Calculated properties

Within DFT (r2SCAN), an O atom (bonded to 3 Ga; 1.54 Å from the defect) at interstitial H (charge -1; as a hydroxyl; nearest metals Ga at 2.3 Å, Ga at 2.6 Å, In at 2.6 Å, Ga at 2.7 Å and In at 2.7 Å) in amorphous In-Ga oxide (In:Ga = 1:1) (remark: such values missed their lab check; a learned potential made the glass; metals trap two of the electrons, and in HSE06 such forms are almost never as stable as charge +1; includes a lasting rearrangement of the glass) is found to have a ¹⁷O quadrupole coupling C_Q (eQV_zz/h) of 4.60 MHz and an electric field gradient asymmetry parameter of 0.41.